Simulation summary

CaAu5Ge2 (space group Immm)
functional: r2SCAN+SOC
remark: doubtful: it includes the strain energy of another functional's geometry
enthalpy of formation: -0.3 eV/atom

SrYCuSTe2 (space group Cmcm)
functional: DFT (PBEsol)
enthalpy of formation: -1.4 eV/atom